Simulation summary

Formula	Symmetry	Case	Functional	Remark	Result
bare m-ZrO2(-111) surface	-	N atom (in C9H24HfN3; bonded to 2 C and Hf, and to Zr of the surface; one of 2 alike) of the adsorbed product of the step Hf(NEtMe)4 → Hf(NEtMe)3* + NEtMe*, adsorbate coverage of 0.75 per nm²	PBEsol ΔSCF on r2SCAN+rVV10 geometries	not checked against measurements; the product may have lower forms	N 1s BE shift with respect to N attached to 2 C and one Hf in gas-phase tetrakis(ethylmethylamino)hafnium 0.16 eV
clean Ir(111) surface	-	N atom (bonded to 2 C and Hf, and to Ir of the surface; one of 2 alike) of intact adsorbed Hf(NMe2)4, adsorbate coverage of 0.98 per nm²	PBEsol ΔSCF on r2SCAN+rVV10 geometries	not checked against measurements	N 1s CLS (reference: N bonded to 2 C and Hf in gaseous Hf(NMe2)4, adsorbate-free surface WF added) 0.70 eV
hydroxyl-covered wurtzite-type ZnO(0001) bearing 5.6 bridge-bonded OH groups per square nanometer	-	N atom (bonded to 2 H and C, and to Zn of the surface; donating 2 H bonds to O) of intact adsorbed aniline, adsorbate coverage of 0.92 per nm²	PBEsol ΔSCF on r2SCAN+rVV10 geometries	not checked against measurements; the slab has an unscreened polarization field; a bond of the surface opens	ΔBE(N 1s) vs. N bonded to 2 H and C in C6H5NH2(g) -2.22 eV
α-quartz SiO2	P3221	N on O's site next to S on O's site, charge -1, atom: N with 2 Si at 1.61 to 1.63 Å, part of the defect	PBEsol ΔSCF on r2SCAN geometries	such values missed their lab check	N 1s core-level shift with respect to N_O in the -1 charge state 0.18 eV
β-Si3N4 (0001) with surface densities of 6.0 nm⁻² for NH2 and 6.0 nm⁻² for NH	-	N atom (in C7H14HfN3; bonded to 2 C and Hf; accepting an H bond from N) of the adsorbed product of the step N-Hf(C5H5)(NMe2)2* + N2H4 → N-Hf(C5H5)(NMe2)(NHNH2)* + HNMe2 (earlier: HfCp(NMe2)3 binds at N-H and loses NMe2 as HNMe2), adsorbate coverage of 0.67 per nm²	PBEsol ΔSCF on r2SCAN+rVV10 geometries	not checked against measurements; the product may have lower forms	N 1s core-level shift (CLS) from the N site with 2 C and one Hf as bonded neighbors in gas-phase Hf(C5H5)(NMe2)3 -1.36 eV
bare (001) surface of C54-TiSi2	-	N atom (bonded to C and N, and to Ti of the surface) of intact adsorbed benzotriazole, adsorbate coverage of 0.64 per nm²	RPBE ΔSCF on r2SCAN+rVV10 geometries	not checked against measurements; the thin slab distorts; the surface is metastable, as it has a lower form	core-level N 1s binding-energy shift (relative to N bonded to N and C in gaseous benzotriazole, after adding the adsorbate-free surface's work function) -2.36 eV
GaN	-	P_N–Vac_N complex, charge -1, atom: N with 4 Ga at 1.89 to 1.99 Å, 3.4 Å from the defect	r2SCAN ΔSCF	such values missed their lab check	N 1s core-level shift (CLS) referenced to the ideal bulk crystal -0.86 eV; initial-state N 1s binding-energy shift with respect to the pristine crystal -0.72 eV; final-state contribution to the N 1s core-level shift relative to the perfect crystal -0.14 eV
clean (110) surface of NiAl	-	N atom (bonded to H, N and C) of intact adsorbed benzotriazole, adsorbate coverage of 1.08 per nm²	RPBE ΔSCF on r2SCAN+rVV10 geometries	not checked against measurements	core-level N 1s binding-energy shift (relative to N bonded to H, C and N in gaseous benzotriazole, after adding the adsorbate-free surface's work function) -1.17 eV
O(2×2)/Ru(0001) surface with hcp-site O at 1/4 ML coverage	-	N atom (bonded to 2 H, and to 2 Ru of the surface) of intact adsorbed NH2, adsorbate coverage of 0.99 per nm²	r2SCAN ΔSCF on r2SCAN+rVV10 geometries	not checked against measurements	N 1s binding energy shift relative to N bonded to 3 H in gas-phase NH3, with the work function of the adsorbate-free surface added -2.42 eV; initial-state N 1s binding energy shift (vs. N bound to 3 H in gaseous NH3, work function of the adsorbate-free surface added) 2.28 eV; final-state (FS) term of the N 1s CLS (ref. N bound to 3 H in NH3 gas, adsorbate-free surface WF added) -4.70 eV
diamond cubic Si	Fd-3m	Sb on Si's site next to interstitial N, charge 0, atom: N with 3 Si at 1.71 to 1.79 Å, part of the defect	PBEsol ΔSCF on r2SCAN geometries	such values missed their lab check; one k-point can split like atoms by about 0.3 eV	N 1s core-level shift with respect to N_Si in the -1 charge state -0.49 eV
amorphous HfO2 with 6.7 OH groups/nm²	-	N atom (bonded to 2 H and C, and to Hf of the surface; donating an H bond to O) of intact adsorbed aniline, adsorbate coverage of 0.84 per nm²	PBEsol ΔSCF on r2SCAN+rVV10 geometries	not checked against measurements; one small patch, and a learned potential made the glass	ΔBE(N 1s) vs. N bonded to 2 H and C in C6H5NH2(g) -1.02 eV
amorphous InGaZnO4 with 6.9 OH groups/nm²	-	N atom (in C8H25N4Sn; bonded to 2 C and Sn; one of 2 alike) of reacted Sn(NMe2)4 (turned into C8H25N4Sn (with H from the slab, on Ga and O)), adsorbate coverage of 0.86 per nm²	PBEsol ΔSCF on r2SCAN+rVV10 geometries	not checked against measurements; one small patch, and a learned potential made the glass; the surface is metastable, as it has a lower form; other products may be lower	N 1s core-electron binding energy shift (ΔCEBE) relative to N attached to 2 C and one Sn in gaseous Sn(N(CH3)2)4 -0.17 eV
nitrided SiO2 on Si(001)	-	N atom (bonded to 2 Si at 1.62 to 1.63 Å with an angle of 130°; 0.0 Å from the defect's centre; 1.8 Å into the amorphous SiO2 from the interface) at an N dangling bond (backed by two Si) (charge -1; 1.8 Å into the amorphous SiO2 from the interface) in a stack	PBEsol ΔSCF on HSE06 geometries	atoms' shifts narrowly missed their lab check; one small model of the interface	N 1s BE shift vs. the same atom without the defect -3.19 eV; initial-state contribution to the N 1s core-level shift relative to the same atom without the defect -2.58 eV; final-state contribution to the N 1s core-level shift relative to the same atom without the defect -0.61 eV
Al2O3(0001) (α phase, clean surface)	-	N atom (in C6H16NSi; bonded to 2 C and Si, and to Al of the surface) of reacted SiH3(NiPr2) (split into C6H16NSi (on Al and O) and H (on Al)), adsorbate coverage of 0.73 per nm²	r2SCAN ΔSCF on r2SCAN+rVV10 geometries	not checked against measurements; other products may be lower	N 1s XPS chemical shift vs. the N atom bonded to 2 C and Si in the free SiH3(NiPr2) molecule 0.93 eV; initial-state part of the N 1s shift (relative to N bonded to 2 C and Si in gaseous SiH3(NiPr2)) 2.03 eV; final-state (screening) part of the N 1s shift (relative to N bonded to 2 C and Si in gaseous SiH3(NiPr2)) -1.10 eV
AlN	-	Al_i, charge -1, atom: N with 5 Al at 1.80 to 2.07 Å, 1.8 Å from the defect	PBEsol ΔSCF on r2SCAN geometries	such values missed their lab check	N 1s core-level shift (CLS) referenced to the ideal bulk crystal -0.87 eV
Si3N4/GaN structure with polar interfaces	-	N atom (bonded to 2 Si at 1.77 to 1.80 Å and 1 Ga at 1.99 Å; 2.7 Å from the defect's centre; 1.3 Å into the amorphous Si3N4 from the interface at the Ga face (0001) of GaN) at an N vacancy (charge +1; 1.5 Å into the amorphous Si3N4 from the interface at the Ga face (0001) of GaN) in a stack	r2SCAN ΔSCF on HSE06 geometries	atoms' shifts narrowly missed their lab check; one small model of the interface; a bond of the stack has broken; includes this model's interface dipole	ΔE_B(N 1s) with respect to the mean E_B inside the GaN without the defect 0.14 eV
Si3N4/Al0.25Ga0.75N structure with polar interfaces	-	N atom (bonded to 2 Al at 1.89 to 1.92 Å and 2 Ga at 1.94 to 1.96 Å; 1.9 Å from the defect's centre; 1.3 Å into the Al0.25Ga0.75N from the interface at the metal face (0001) of Al0.25Ga0.75N) at an Al dangling bond (backed by three N) (charge 0; spin moment 1 μB; 0.7 Å into the Al0.25Ga0.75N from the interface at the metal face (0001) of Al0.25Ga0.75N) in a stack	PBEsol ΔSCF on HSE06 geometries	atoms' shifts narrowly missed their lab check; one small model of the interface; the mean of any spin-split line	ΔE_B(N 1s) with respect to the mean E_B inside the Al0.25Ga0.75N without the defect -0.16 eV
(001)Si/Si3N4 structure	-	N atom (bonded to 3 Si at 1.71 to 1.76 Å; 2.6 Å from the defect's centre; 0.1 Å into the amorphous Si3N4 from the interface) at an N dangling bond (backed by two Si) with O in place of the N (charge 0; 0.6 Å into the amorphous Si3N4 from the interface) in a stack	HSE06 ΔSCF	atoms' shifts narrowly missed their lab check; one small model of the interface	N 1s BE shift vs. the same atom without the defect -0.23 eV
bare W(110)	-	N atom (in C8H23HfN4; bonded to 2 C and Hf, and to W of the surface; one of 3 alike) of reacted Hf(NMe2)4 (split into C8H23HfN4 (on W) and H (on W)), coverage 0.88 per nm²	PBEsol ΔSCF on r2SCAN+rVV10 geometries	not checked against measurements; other products may be lower	N 1s CLS (reference: N bonded to 2 C and Hf in gaseous Hf(NMe2)4, adsorbate-free surface WF added) 0.78 eV
adsorbate-free (111) surface of CoSi2 with Si/Co/Si as its top three atomic layers	-	N atom (bonded to N and O) of intact adsorbed N2O, adsorbate coverage of 0.91 per nm²	RPBE ΔSCF on r2SCAN+rVV10 geometries	not checked against measurements; at best metastable, as a reacted form is lower	core-level N 1s binding-energy shift (relative to N bonded to N and O in gaseous N2O, after adding the adsorbate-free surface's work function) -7.64 eV
clean Rh(111) surface	-	N atom (bonded to O and N, and to Rh of the surface) of intact adsorbed N2O, adsorbate coverage of 1.01 per nm²	PBEsol ΔSCF on r2SCAN+rVV10 geometries	not checked against measurements; at best metastable, as a reacted form is lower	core-level N 1s binding-energy shift (relative to N bonded to N and O in gaseous N2O, after adding the adsorbate-free surface's work function) -6.05 eV
hydroxylated bixbyite In2O3(111), with 3.4 bridging OH per nm²	-	N atom (in C6H6N; bonded to H and C, and to In of the surface) of the adsorbed product of the step OH* + aniline → NHPh* + H2O, coverage 0.56 per nm²	PBEsol ΔSCF on r2SCAN+rVV10 geometries	not checked against measurements; the product may have lower forms	ΔBE(N 1s) vs. N bonded to 2 H and C in C6H5NH2(g) -3.36 eV
zinc-blende BN	-	N_B, charge 0, atom: N with 3 N at 1.44 Å, part of the defect	HSE06 ΔSCF on r2SCAN geometries	such values missed their lab check	N 1s core-level shift (CLS) referenced to the ideal bulk crystal 2.51 eV
SiO2/Si3N4 stack	-	N atom (bonded to 3 Si at 1.70 to 1.80 Å; 5.7 Å into the amorphous Si3N4 from the interface) in a stack	r2SCAN ΔSCF on HSE06 geometries	atoms' shifts narrowly missed their lab check; one small model of the interface	N 1s core-level shift with respect to the mean binding energy in the a-Si3N4 interior -0.32 eV
clean Co(0001) surface	-	N atom (in C2H6N; bonded to 2 C, and to 2 Co of the surface) of the adsorbed product of the step SiMe3* → SiMe2* + Me* (earlier: SiMe3(NMe2) dissociates at its bond to NMe2), adsorbate coverage of 1.19 per nm²	PBEsol ΔSCF on r2SCAN+rVV10 geometries	not checked against measurements; the product may have lower forms	shift in nitrogen 1s binding energy, after adding the work function of the surface without adsorbate, from that of N bonded to 2 C and one Si in N,N-dimethyltrimethylsilylamine vapour -0.59 eV
a-Al2O3 between two TiN(001) contacts (5.2 extra O/nm²)	-	N atom (bonded to 6 Ti at 1.97 to 2.55 Å; 2.2 Å from the defect's centre; 1.9 Å into the electrode from the electrode's outer plane) at interstitial O (3.2 Å into the electrode from the electrode's outer plane) in a stack	LAK ΔSCF on r2SCAN geometries	atoms' shifts narrowly missed their lab check; one small model of the interface; the stack has a lower, rebuilt form	N 1s BE shift vs. the same atom without the defect -0.77 eV
NiSi(010) (clean surface, Pnma indexing, b = shortest axis)	-	N atom (bonded to H and 2 C, and to Si of the surface) of intact adsorbed HNEt2, adsorbate coverage of 0.89 per nm²	RPBE ΔSCF on r2SCAN+rVV10 geometries	not checked against measurements; the thin slab distorts; the surface is metastable, as it has a lower form	core-level N 1s binding-energy shift (relative to N bonded to H and 2 C in gaseous HNEt2, after adding the adsorbate-free surface's work function) 0.83 eV
Mo(110), with half a layer of O in threefold hollows (2×1)	-	N atom (bonded to 2 C and Hf, and to Mo of the surface) of intact adsorbed Hf(NMe2)4, coverage 0.89 per nm²	RPBE ΔSCF on r2SCAN+rVV10 geometries	not checked against measurements; partly dissociated, with a bond stretched by over 18%; at best metastable, as a reacted form is lower	N 1s CLS (reference: N bonded to 2 C and Hf in gaseous Hf(NMe2)4, adsorbate-free surface WF added) 0.24 eV
SiO2 on the polar faces of GaN	-	N atom (bonded to 3 Ga at 1.84 Å; 0.0 Å from the defect's centre; 1.0 Å into the GaN from the interface at the N face (000-1) of GaN) at an N dangling bond (backed by three Ga) (charge -1; 1.0 Å into the GaN from the interface at the N face (000-1) of GaN) in a stack	HSE06 ΔSCF	atoms' shifts narrowly missed their lab check; one small model of the interface	N 1s BE shift vs. the same atom without the defect -2.69 eV
GaAs	-	N_As–O_As complex, charge +1, atom: N with 4 Ga at 1.97 to 2.11 Å, part of the defect	PBEsol ΔSCF on r2SCAN geometries	such values missed their lab check; one k-point can split like atoms by about 0.3 eV	N 1s core-level shift with respect to N_As in the 0 charge state 0.31 eV
Al2O3/GaN(0001) interface	-	N atom (bonded to 3 Ga at 1.91 to 2.00 Å and 1 Al at 1.92 Å; 2.4 Å from the defect's centre; 0.7 Å into the GaN from the interface at the N face (000-1) of GaN) at interstitial H (charge -1; 2.2 Å into the GaN from the interface at the N face (000-1) of GaN) in a stack	r2SCAN ΔSCF on HSE06 geometries	atoms' shifts narrowly missed their lab check; one small model of the interface; the glass has partly ordered	N 1s BE shift vs. the same atom without the defect -0.84 eV